Calculations on BeFHO in Ima2, No. 46 with r²SCAN yield a net magnetic moment of 0.00 μB/atom.
With GGA-PBE, we obtain for YPd2Sn in Fm-3m a net magnetic moment of 0.00 μB/atom.